Computed values

According to r2SCAN+rVV10//rev-vdW-DF2, Mo(CH2CHCH2)Cp(CO)2 adsorbed on Mo(110) precovered with 4.6 O per nm² (1.75 nm² surface supercell) (remark: the same calculation in rev-vdW-DF2 missed its lab check on clean surfaces; it may split as it lands) has a change in adsorption energy from the clean surface (positive if weaker) of 0.47 eV.
According to rev-vdW-DF2, Ru(acac)2(CO)2 adsorbed on Ru(0001) precovered with 12.6 Si per nm² (1.59 nm² cell, acac: acetylacetonate) (remark: this method missed its lab check on clean surfaces; the surface itself rearranges; an adsorbed state may be short-lived; the layer has a lower arrangement that the search missed; the search may have missed a lower arrangement of the layer; it binds differently on the clean surface) has a change in adsorption energy from the clean surface (positive if weaker) of 2.15 eV.